Simulation summary

LC-ωPBE+SOC predicts that a neutral Sn vacancy (site 2 of 3) in Pb3Sn3SSe5 (P3m1) (36-atom cell) has a calculated largest energy gap near the Fermi level of 1.103 eV and a calculated electronic gap between occupied and empty levels of 0.000 eV.

hybrid DFT (HSE06) gives K$_{2}$HgSnSe$_{4}$ (I$\bar{4}$2m, tetragonal) a calculated minimum direct band gap of 2.447 eV.

DFT (PBEsol) predicts that the (010) surface of CaCu$_{2}$GaGe (Imm2, orthorhombic) (12.2 Å thin film) has an E$_{surf}$ of 1.23 J m⁻².

DFT (PBEsol) gives the (001) surface of Hf$_{2}$Pt$_{3}$ (I4/mmm, tetragonal) (14.6 Å thin film) a work function Φ of 5.15 eV.

vdW-DF3-opt1 predicts that a sheet of ZrS2 (R-3m) (2 layers) has an energy of cleavage of 0.29 J m⁻².

PBEsol+DMFT predicts that the (11$\bar{2}$0) surface of CoMoP$_{2}$ (P6$_{3}$/mmc, hexagonal) (8.2 Å thin film) has a largest persistent d-electron local moment in the paramagnet of 0.384 Bohr magnetons, a max. d-shell μ$_{inst}$ of 1.838 Bohr magnetons and a quasiparticle mass enhancement of 1.258.

optB88-vdW predicts that PdSn2 (Fm-3m) (remark: doubtful) has a mean density of states in a window of roughly ±0.4 eV centred on E$_{F}$ of 0.397 states/eV per atom.

r2SCAN+SOC gives the (100) surface of Ruddlesden-Popper Sr$_{2}$TiO$_{4}$ (I4/mmm, tetragonal) (5.8 Å thin film) an electron affinity (EA) of 1.69 eV.

HISS+SOC predicts that the (001) surface of CsI2Br (Pnma) (14.5 Å film) has an electron affinity (EA) of 3.62 eV.

DFT (PBEsol) gives the (001) surface of MgPd$_{2}$Ag$_{6}$ (C2/m, monoclinic) (12.0 Å thin film) a work function Φ of 4.61 eV.

DFT (r2SCAN) gives the (311) surface of Au (Im-3m) (9.3 Å film) a work function Φ of 5.20 eV. Experiment gives Au (phase not stated) a work function of 5.1 eV (measured in UHV).

DFT (PBEsol) predicts that a slab cut parallel to the (110) plane of MgMnAu$_{2}$ (around 9 Å in thickness) has a mean density of states in a window of roughly ±0.2 eV centred on E$_{F}$ of 0.496 states/eV per atom, a spin polarization near the Fermi level of -17.41 % and a largest single-site spin moment (m$_{max}$) of 4.088 Bohr magnetons.

PET-OMat-S (machine-learned potential) predicts that Pd$_{5}$Au$_{7}$ (C2/m, monoclinic) has a G$_{VRH}$ of 32.80 GPa, a Hill Young's modulus E$_{H}$ of 91.70 GPa, a ν$_{H}$ of 0.398, a polycrystalline longitudinal elastic wave velocity v$_{l}$ of 3.506 km s⁻¹, a speed of sound (shear waves, polycrystal) of 1.444 km s⁻¹ and a Debye characteristic temperature from elastic data of 189.9 K.

DFT (r2SCAN) predicts that BaSr$_{3}$Sb$_{2}$O (I4mm, tetragonal) has an elastic tensor component C$_{33}$ of 58.65 GPa, an elastic tensor component C$_{44}$ of 23.15 GPa, a ν$_{H}$ of 0.225, a polycrystalline longitudinal elastic wave velocity v$_{l}$ of 3.931 km s⁻¹, a speed of sound (shear waves, polycrystal) of 2.341 km s⁻¹ and a Debye characteristic temperature from elastic data of 242.8 K.

DFT (PBEsol) gives Tl$_{5}$HgNb$_{2}$S$_{8}$ (I$\bar{4}$m2, tetragonal) (distant pair) an a-axis length of 10.80 angstrom, a cell parameter along the c axis of 14.50 angstrom and a shortest Hg–Hg distance of 6.505 angstrom.

SevenNet-0 (machine-learned potential) predicts that Pd at the Ni position (Pd$_{Ni}$) in TaNi$_{4}$Cu (F$\bar{4}$3m, cubic) (1/16 substitution) has a ΔE$_{sub}$ of 0.01 eV.